Crystal & Symmetry & Theory & Remark & Result \\
\hline
Ga3Sc6Zn & P21/m & r²SCAN & - & per-atom electron population of the occupied Sc(3d) states 1.9; normalized first moment of the occupied Sc 3d projected density of states about EF -1.44 eV; per-atom electron population of the occupied Zn(3d) states 9.9; normalized first moment of the occupied Zn 3d projected density of states about EF -7.24 eV; per-atom electron population of the occupied Ga(4s) states 1.3; normalized first moment of the occupied Ga 4s projected density of states about EF -6.50 eV \\
Ca5AlTi3NbSi5O25 & P-1 & r²SCAN & - & effective electron mass in the b direction 0.84 mₑ; electron mass in a direction 3° away from the perpendicular to the b–c plane 8.8 mₑ \\
Ba2O5Rh & Pnma & r²SCAN & - & calculated min. direct gap 0.75 eV \\
Ba2Zn4In3Ga & P-4m2 & r²SCAN & metallic, and in good metals electrons carry most of the heat & Pugh's ductility index (B/G) 2.09; longitudinal acoustic velocity 3.47 km s⁻¹; shear sound velocity 1.88 km s⁻¹; mean sound velocity vm 2.10 km s⁻¹; ΘD 214 K; lower limit of lattice thermal conductivity 0.47 W m⁻¹ K⁻¹ \\
AuBa2Ir3Sn4 & P-4m2 & r²SCAN & - & Fermi-level DOS projected onto Ba 5d orbitals (per eV per Ba atom) 0.57; Fermi-level DOS projected onto Ir 5d orbitals (per eV per Ir atom) 0.81; Fermi-level DOS projected onto Au 5d orbitals (per eV per Au atom) 0.12; Fermi-level DOS projected onto Sn 5s orbitals (per eV per Sn atom) 0.061; Fermi-level DOS projected onto Sn 5p orbitals (per eV per Sn atom) 0.53 \\
La5CoBi2 & Pbam & r2SCAN+rVV10 & - & D(EF) 0.69 per eV per atom \\
BeC2Th2 & I4/mmm & r²SCAN & - & calculated band-gap energy 0.00 eV \\
RbNiRuCl6 & P312 & HSE & - & calculated band-gap energy 2.12 eV \\